Nb$_5$WC$_3$ (P3m1), molybdenum-on-tungsten substitution, 1 in 4; BEEF-vdW (remark: doubtful: it includes the strain energy of another functional's geometry); substitution energy -0.10 eV